Calculated properties

Hg2Zn4S3Se3 (P3m1) by hybrid DFT (HSE06) => volume 23.5 Å³ per atom
Sr6TeS4Se (C2/m), at 1 GPa by DFT (r2SCAN) => volume 29.2 Å³ per atom
Al5NAs2Sb2 (Cm), at 0.5 GPa by DFT (PBEsol) => volume 22.6 Å³ per atom
MoRh8 (I4/mmm) by DFT (r2SCAN) => volume 13.9 Å³ per atom